interfacial Mg at the coincidence boundary between Ru(0001) and α-Al$_{2}$O$_{3}$(0001) terminated by Al, most stable site, one solute atom per 0.76 nm², matched at 3:1 surface cells, rotated by 30°, Al2O3 strained by -1.6% and -1.6% / r2SCAN meta-GGA (remark: an idealized interface, with no sites tried inside the Al2O3) / smallest Mg-O spacing around the Mg solute: 2.06 Å / smallest Mg-Al spacing around the Mg solute: 2.59 Å / smallest Mg-Ru spacing around the Mg solute: 2.65 Å / Voronoi cell volume of the Mg solute: 14.0 Å3